Calculated properties

| Formula | System | Theory | Remark | Initial-state C 1s core-level binding energy shift relative to the pristine crystal, averaged over 2 atoms at 2.1 Å from the defect center (lower value of 2 inequivalent site types at that distance) [eV] | C 1s BE(defective) − BE(pristine), initial state only, single atom, higher-valued of 2 kinds of site at 2.1 Å from the defect centre [eV] | Initial-state chemical shift of the Si 2p binding energy with respect to the defect-free host, averaged over 3 atoms located 2.3 Å from the center of the defect [eV] | Initial-state C 1s core-level binding energy shift relative to the pristine crystal for an atom 2.9 Å from the defect center [eV] | Initial-state chemical shift of the C 1s binding energy with respect to the defect-free host, averaged over 2 atoms located 3.0 Å from the center of the defect [eV] | Initial-state C 1s core-level binding energy shift relative to the pristine crystal for an atom 3.1 Å from the defect center [eV] |
|---|---|---|---|---|---|---|---|---|---|
| 4H-SiC | Sc–O complex (Sc_Si–Oᵢ), 4H, q = -3, Si site (4 × C at 1.88–1.89 Å) | r2SCAN | such values missed their lab check | -2.50 | -2.44 | -1.25 | -1.75 | -1.73 | -2.08 |